First-principles data

monoclinic YInAl2O6 (Cm, monoclinic)
functional: r2SCAN
⟨d_NN⟩ (Y site, 4-fold coordination): 2.173 Å